Calculated properties

formula  space group  system  functional  remark  result
orthorhombic Pd2Co  Immm  (0 0 1) slab, 8.1 Å slab  GGA-PBEsol  -  calculated E_gap 0.0 eV
Mg8ScPt6  R-3  -  rMS-RPBEl  -  electronic DOS in a window of about ±0.4 eV centered on the Fermi energy 0.383 states/eV per atom
MgScPd4Sn2  R-3m  (11-20) surface, 6.8 Å film  r²SCAN  doubtful  electronic DOS in a window of about ±0.2 eV centered on the Fermi energy 0.476 states/eV per atom
ZrS  P4/nmm  Bi substituting for Zr, 1 in 16  DFT-LDA  doubtful: it includes the strain energy of another functional's geometry  substitution energy E_sub 4.0 eV
hexagonal ZrHfCS  P-6m2  Se-for-S substitution (Se_S) (next to 6 Hf), site fraction 1/8  PET-MAD-S 1.6 (machine-learned potential)  -  substitution energy E_sub 0.9 eV
RaBiO2I  Cmcm  (100) surface, 6.2 Å film  HSE  -  electron affinity (EA) 3.4 eV
zinc-blende BeSe  -  Bi-for-Se substitution (Bi_Se), site fraction 1/27  r²SCAN  -  lattice parameter a 5.188 angstrom; average nearest-neighbor distance at the 4-coordinate dopant site 2.435 angstrom; volume change per atom 1.476 %
rhombohedral TiTl2LiCl6  R-3  (10-10) slab, 8.0 Å slab  HSE  -  electron affinity (EA) 3.9 eV
rhombohedral InAl3Ge4O14  R-3m  -  GGA-PBEsol  doubtful  harmonic average of the effective mass of holes over crystal directions 1.040 m_e
monoclinic Al2Sr3Si2  C2/m  -  GGA-PBEsol  -  electronic DOS in a window of about ±0.4 eV centered on the Fermi energy 0.365 states/eV per atom
monoclinic ReCoSr2O6  P21/c  (0 1 0) slab, 11.0 Å slab  BEEF-vdW  not the ground state; doubtful  largest atomic spin magnetic moment 2.325 μB
triclinic CdPb2O2BrCl  P-1  -  B3PW91  doubtful: it includes the strain energy of another functional's geometry  mixing energy relative to Pb2CdO2Cl2 and Pb2CdO2Br2 in the C2/m structure 0.780 meV atom⁻¹
tetragonal MgGeAs2  I-42d  Ru-for-Ge substitution (Ru_Ge), site fraction 1/8  GGA-PBEsol  -  substitution energy E_sub 1.3 eV
Ti5Ta  P2/m  -  HSE  -  volume 17 Å3/atom
Ga3AlBAs5  Cm  (010) surface, 7.7 Å film  PBEsol+D3(BJ)  -  calculated smallest valence-to-conduction band gap at the same k-point 0.926 eV
Mg12InSn3  P4/mmm  -  DFT-LDA  -  electronic DOS in a window of about ±0.4 eV centered on the Fermi energy 0.361 states/eV per atom
monoclinic YLiI4  P2/m  -  HSE06+D3  -  calculated E_gap 3.2 eV
tetragonal NbTa2ZrN4  P4mm  -  GGA-PBEsol  -  bulk elastic modulus 325 GPa
La4N2O  R-3m  (11-20) surface, 7.2 Å film  HSE  doubtful: it includes the strain energy of another functional's geometry  surface energy σ 0.9 J m-2
rhombohedral LuKO2  R-3m  neutral Lu-site vacancy (V_Lu), supercell size: 28 atoms  r²SCAN  -  total spin magnetic moment of the cell 3 μB; largest atomic spin magnetic moment 0.337 μB
trigonal PtHf6Ge2  P31m  Ag-for-Pt substitution (Ag_Pt), site fraction 1/6  r2SCAN+SOC  -  electronic DOS in a window of about ±0.4 eV centered on the Fermi energy 0.775 states/eV per atom
orthorhombic Ni5GeAs2  Immm  (0 0 1) slab, 16.8 Å slab  DFT-LDA  doubtful: it includes the strain energy of another functional's geometry  surface energy σ 1.5 J m-2
orthorhombic Ru6V5Mg  Immm  (0 0 1) slab, 6.3 Å slab  GGA-PBEsol  -  surface energy σ 3.0 J m-2
In3Se  R-3m  -  GGA-PBEsol  -  electronic DOS in a window of about ±0.4 eV centered on the Fermi energy 0.398 states/eV per atom
rhombohedral CuAg4S2  R-3m  (0001) slab, 14.2 Å slab  GGA-PBEsol  -  surface energy σ 0.2 J m-2
Cu2CdIn2Se5  Cm  (010) surface, 6.2 Å film  N12  -  electron affinity (EA) 4.3 eV
monoclinic SnFe5  P2/m  -  GGA-PBEsol  -  magnetization M 1.9 μ_B/atom
Y6As5Bi  C2/m  (010) surface, 6.2 Å film  HSE  -  calculated E_gap 0.0 eV
monoclinic In3Ag7  C2/m  (1 0 0) slab, 14.6 Å slab  HISS  doubtful  electronic DOS in a window of about ±0.2 eV centered on the Fermi energy 0.292 states/eV per atom
orthorhombic Al4Co2Ir  Cmmm  -  MACE-MPA-0 (machine-learned potential)  -  Hill shear modulus 88.17 GPa; Young's modulus (Voigt–Reuss–Hill average) 224.4 GPa; Poisson's ratio ν_H in the Hill approximation 0.273; polycrystalline P-wave velocity 6.266 km s⁻¹; transverse wave speed c_T in a polycrystalline solid 3.504 km s⁻¹; θ_D^el 484.0 K
monoclinic CrSc2C2  C2/m  (0 0 1) slab, 22.0 Å slab  GGA-PBEsol  -  surface energy σ 2.2 J m-2
monoclinic NbTaAl2O8  Cm  neutral Al-site vacancy (V_Al) (site 1 of 2), 36-atom host supercell, chemical potentials taken from the elemental phases  r²SCAN  -  defect formation energy 13.7 eV